compound & system & method & remark & stable charge from the valence band maximum to the conduction band minimum of InP [e] \\
\hline
H interstitial near the interface between HfO2 and In-terminated InP(001) & 0.5 Å into the amorphous HfO2 from interface 2, the lower cation-terminated (001) face of InP against HfO2, bonded to 1 H at charge +1, bonded to 1 Hf + 1 In at charge -1 & HSE06 & one site in one model; shallow levels aren't counted; the defect moves or rebonds away from this site & 1 \\